Al6N5P in Cm, under biaxial strain of -3% in the (001) plane, other dimensions fixed
functional: DFT-PBE
average nearest-neighbor distance ⟨dNN⟩: 1.908 Å
smallest first-neighbour distance of phosphorus: 2.159 Å
maximum first-shell bond length around phosphorus: 2.212 Å

AgFeF4 in Cmmm
functional: HSE03
calculated band gap Eg: 1.97 eV